Formula, Theory, Result
oxygen on a monolayer of Tc on Mo(110) at -3% strain, PET-MAD (a learned potential), O adsorption energy at 1/4 ML -4.01 eV; O adsorption energy from 1/4 to 1/2 ML -4.14 eV; O adsorption energy from 1/2 to 1 ML -3.51 eV; upright O vibration at 1/4 ML 499 cm⁻¹
O adsorbed on the Ni/Co/Ni(111) sandwich structure, PET-MAD (a learned potential), O adsorption energy at 1/4 ML -3.46 eV; O adsorption energy from 1/4 to 1/2 ML -2.55 eV; O adsorption energy from 1/2 to 1 ML -0.811 eV; upright O vibration at 1/4 ML 537 cm⁻¹
O/Na(110), PET-MAD (a learned potential), O adsorption energy at 1/4 ML -4.13 eV; O adsorption energy from 1/4 to 1/2 ML -4.22 eV; O adsorption energy from 1/2 to 1 ML -4.28 eV; upright O vibration at 1/4 ML 257 cm⁻¹
oxygen on Mo(110) at +9% strain, r²SCAN (VASP), O adsorption energy at 1/4 ML -4.16 eV; O adsorption energy from 1/4 to 1/2 ML -4.06 eV; O adsorption energy from 1/2 to 1 ML -3.56 eV; upright O vibration at 1/4 ML 467 cm⁻¹
O adsorbed on monolayer V on Pt(111) under +4% strain, the mean of r²SCAN and BEEF-vdW, O adsorption energy at 1/4 ML -5.81 eV; change in work function at 1/4 ML 0.11 eV; energy of swapping the top two layers under oxygen 1.1 eV/atom
oxygen chemisorbed on a one-atom-thick palladium overlayer on rhodium on the (0001) face of ruthenium, PET-MAD (a learned potential), O adsorption energy at 1/4 ML -1.91 eV; O adsorption energy from 1/4 to 1/2 ML -1.19 eV; O adsorption energy from 1/2 to 1 ML 0.201 eV; upright O vibration at 1/4 ML 471 cm⁻¹
oxygen chemisorbed on a one-atom-thick osmium overlayer on silver on the (111) face of gold, r²SCAN (VASP), O adsorption energy at 1/4 ML -4.36 eV; O adsorption energy from 1/4 to 1/2 ML -3.60 eV; O adsorption energy from 1/2 to 1 ML -2.21 eV; upright O vibration at 1/4 ML 386 cm⁻¹
O on Fe/Ni/Fe(110) (ε = -3%), r²SCAN (VASP), O adsorption energy at 1/4 ML -3.45 eV; O adsorption energy from 1/4 to 1/2 ML -1.90 eV; O adsorption energy from 1/2 to 1 ML -1.05 eV; change in work function at 1/4 ML 0.39 eV; upright O vibration at 1/4 ML 490 cm⁻¹